{"compound": "Hf4MoC5", "space_group": "R-3m", "system": "neutral C vacancy (site 2 of 3), 30-atom cell, from the pure elements", "method": "PBEsol", "defect formation enthalpy ΔHf [eV]": 1.42}
{"compound": "WMoRuIr", "space_group": "Pmmm", "system": "neutral Ru-on-Mo antisite, 32-atom cell, from the pure elements", "method": "r²SCAN", "defect formation enthalpy ΔHf [eV]": 0.01}
{"compound": "ReOF2", "system": "neutral rhenium vacancy (V_Re) in a sheet, 32-atom supercell, elemental reference states", "method": "PBEsol", "defect formation enthalpy ΔHf [eV]": 2.61}
{"compound": "CuI2O6", "space_group": "No. 11", "system": "neutral copper self-interstitial (Cu_i), 36-atom supercell, elemental reference states", "method": "HSE06+D3(BJ)", "remark": "doubtful: it includes the strain energy of another functional's geometry", "defect formation enthalpy ΔHf [eV]": 1.81}